DFT results

tetragonal Hf-Ti-Au-Zn compound HfTiAu10Zn8 (I4/mmm) / MACE-MPA-0 (machine-learned potential) / average volume per atom: 16.6 Å³/atom
Ti8NbWN10 (Cmmm) / DFT (r2SCAN) / average volume per atom: 9.7 Å³/atom